DFT results

compound; case; method; remark; result
SiClI on Si-terminated tetragonal MoSi2(112); -; rev-vdW-DF2; this method missed its lab check; formation energy referenced to gas-phase HCl, SiH4, HI and H2 -2.41 eV
CH2CCH adsorbed on the Ni/Si termination of NiSi(111); -; r2SCAN+rVV10//rev-vdW-DF2; the same calculation in rev-vdW-DF2 missed its lab check; formation energy with CH4(g) and H2(g) as reference states 2.93 eV
a Si vacancy near the interface of HfO2/SiO2 on Si0.75Ge0.25(001) strained to Si; 7.3 Å into the Si0.75Ge0.25 from interface 1, the upper (001) face of Si0.75Ge0.25 against SiO2, at a site bonded to 2 Ge + 2 Si, Fermi level at the VBM of Si0.75Ge0.25, against Si; r2SCAN meta-GGA; "one site in one model; a nearby site is lower; a lower state of another sort isn't counted; not converged with the cell's size; not checked against measurements"; defect formation energy E_f for q = +1 3.46 eV
N occupying the oxygen site in amorphous 1:1:2 In-Ga-Zn oxide; EF = E_CBM, chemical potentials from ½N2 and ½O2, O site with bonds of 1.92 Å to Ga, 1.94 and 2.03 Å to Zn and 2.20 Å to In before substitution; HISS; "a learned potential made the glass; not checked against measurements, and a related check on crystals missed; one site in one model"; "E^f (q = +1) 6.65 eV; E^f (q = -1) 3.66 eV"
SiN(C(CH3)(NCH3))(CH3) adsorbed on Si-terminated CoSi2(111); -; optB88-vdW//rev-vdW-DF2; the same calculation in rev-vdW-DF2 missed its lab check; formation energy referenced to gas-phase CH4, NH3, SiH4 and H2 2.38 eV
Ta(HCl)(NH2) adsorbed on N-terminated ε-TaN(10-11); -; rev-vdW-DF2; "this method missed its lab check; some starts fell apart, so it may be short-lived"; formation energy w.r.t. Ta(s) + HCl(g) + NH3(g) + H2(g) -1.13 eV
nitrogen substituting for oxygen in amorphous indium zinc oxide with In:Zn = 1:1; O site, d(O–Zn) = 1.87, 1.95 Å and d(O–In) = 2.03 Å in the pristine structure, EF = E_CBM, chemical potentials from ½N2 and ½O2; r2SCAN meta-GGA; "a learned potential made the glass; not checked against measurements, and a related check on crystals missed; one site in one model"; "E^f (q = +1) 4.89 eV; E^f (q = -1) 4.32 eV"
CHCHCHCC adsorbate on Al3Ta(110), Al-terminated; -; optB88-vdW//rev-vdW-DF2; the same calculation in rev-vdW-DF2 missed its lab check; formation energy with CH4(g) and H2(g) as reference states 6.27 eV
single H2O inserted into amorphous In-Ga-Zn oxide (4:2:3 cation ratio) as an intact molecule or an OH pair; at a site beside a void where it rests at charge 0 as two hydroxyls, with O bonded to Zn at 2.00 Å, In at 2.28 Å, In at 2.30 Å, and O bonded to Ga at 1.92 Å, In at 2.25 Å, Fermi level at the conduction band minimum, against water vapour; r2SCAN meta-GGA; "a learned potential made the glass; not checked against measurements, and a related check on crystals missed; without dispersion; one site in one model"; E^f (q = 0) -1.74 eV
N occupying the oxygen site in amorphous 1:2:1 In-Ga-Zn oxide; O site originally coordinated by Ga (1.85 Å), Zn (1.94 Å) and In (2.27 Å), EF at the CBM, referenced to ½N2 and ½O2; DD-PBE0; "a learned potential made the glass; not checked against measurements, and a related check on crystals missed; one site in one model"; "E^f (q = +1) 6.45 eV; E^f (q = -1) 3.39 eV"
SiI2CH2CHCH2 adsorbate on NiSi2(111), Si-terminated; -; r2SCAN+rVV10//rev-vdW-DF2; the same calculation in rev-vdW-DF2 missed its lab check; formation energy referenced to gas-phase CH4, SiH4, HI and H2 -0.17 eV
atomic O adsorbed on Rh(111) precovered with 10.2 O per nm²; 1.57 nm² cell; r2SCAN+rVV10//rev-vdW-DF2; "the same calculation in rev-vdW-DF2 missed its lab check on clean surfaces; the slab's lower magnetic state isn't used"; formation energy with H2O(g) and H2(g) as reference states 1.00 eV
Al(C2H5)Cp adsorbed on Al/Co-terminated CoAl(110); -; r2SCAN+rVV10//rev-vdW-DF2; "the same calculation in rev-vdW-DF2 missed its lab check; the slab's lower magnetic state isn't used"; formation energy (reference species: Al(s), CH4(g), H2(g)) 4.73 eV
interstitial oxygen in amorphous indium gallium zinc oxide (In:Ga:Zn = 2:1:3); at a site where it rests at charge 0 as a peroxide ion, with O bonded to Zn at 1.95 Å, Zn at 2.13 Å, In at 2.24 Å, and O bonded to Zn at 2.02 Å, Ga at 2.16 Å, Zn at 2.47 Å, Fermi level at the conduction band minimum, against ½O2; r2SCAN meta-GGA; "a learned potential made the glass; not checked against measurements, and a related check on crystals missed; a single hole may be bound too weakly; one site in one model; a lower form of another sort isn't counted"; E^f (q = -1) 0.64 eV
tmm adsorbed on Ru(10-15); tmm: trimethylenemethane; rev-vdW-DF2; this method missed its lab check; formation energy with CH4(g) and H2(g) as reference states 1.90 eV
adsorbed CH2N on Pt(111); -; rev-vdW-DF2; this method missed its lab check; ΔE_form with CH4, NH3 and H2 gases as the energy reference 1.45 eV